DFT results

1. α-cristobalite SiO2(101) with 4.9 single silanols per nm², band of the rock of CH3 bonded to Si (mixed with the antisymmetric Si-C stretch of CH3 bonded to Si; the 3rd highest in wavenumber of 3 such; one mode per cell) at the reacting site after the step O-H* + SiMe3(OMe) → O-SiMe2(OMe)* + CH4, 1.6 nm² cell: r²SCAN+rVV10 (remark: not checked against measurements; the product may have lower forms; less sure, as it couples to atoms that were held) surface-normal component of the infrared intensity per cell 0.0 km/mol